Computed values

Task: estimate the HSE06 result for the (001) face of orthorhombic NiSi (Pnma) (film thickness 13.8 Å).
Answer: work function 4.51 eV
As measured, NiSi (Pnma) has a work function of 4.84 eV.

Q: What does r²SCAN give for the (001) face of orthorhombic YCoGe2 (Cmcm) (film thickness 6.1 Å)?
A: The work function is 4.25 eV.

Task: estimate the r2SCAN+rVV10+SOC result for the (100) surface of TaNbIn (I4mm) (5.2 Å film).
Answer: work function 3.55 eV

Q: What does PBEsol give for the (11-20) face of hexagonal HfB2 (film thickness 9.4 Å)?
A: The work function is 4.36 eV.
Measurements on HfB2 (P6/mmm) find a work function of 3.5 eV (thermionic emission).

Q: What does PBEsol give for a (100) film of Cr4Ru (roughly 10 Å in thickness, a {210} face of the cubic parent, outermost chromium substituted with manganese) (remark: doubtful)?
A: The work function is 4.47 eV.

Q: What does r²SCAN give for the (100) face of tetragonal TiPtAu (P4/nmm) (film thickness 10.1 Å)?
A: The work function is 4.29 eV.

Task: estimate the r²SCAN result for the (0001) face of trigonal CdSb2 (P-3m1) (film thickness 5.5 Å) (remark: doubtful).
Answer: work function 4.08 eV

Q: What does HSE06 give for the (110) face of tetragonal NbAu2Zn3 (P4/mmm) (film thickness 8.1 Å)?
A: The work function is 4.37 eV.

Task: estimate the PBEsol result for the (100) surface of MnCo5Zn2 (I4/mmm) (4.0 Å film).
Answer: work function 4.50 eV

Q: What does mBEEF give for the (110) surface of TiIr4Al5 (P4/mmm) (8.3 Å film)?
A: The work function is 5.04 eV.

Task: estimate the mBEEF result for the (010) surface of La2AgSi (P21/m) (6.6 Å film).
Answer: work function 2.86 eV

Task: estimate the HSE06 result for the (100) face of tetragonal LaRh2P2 (I4/mmm) (film thickness 8.3 Å).
Answer: work function 4.05 eV